Simulation summary

| Compound | System | Method | Remark | Ru 3d5/2 binding energy shift relative to the substrate peak [eV] | Initial-state component of the Ru 3d5/2 binding energy shift with respect to the substrate line [eV] | Screening component of the substrate-referenced ruthenium 3d5/2 binding-energy shift [eV] |
|---|---|---|---|---|---|---|
| clean RuAl(110) | surface Ru atom (bonded to 6 Al and 4 Ru, and to C and O of the adsorbate; 0.2 Å above the adsorbate-free surface's top heavy atom) beside intact adsorbed CO2, at a coverage of 1.00/nm² | r²SCAN ΔSCF on r²SCAN+rVV10 geometries | its lab check passed, but had no case like this | 0.45 | 0.49 | -0.04 |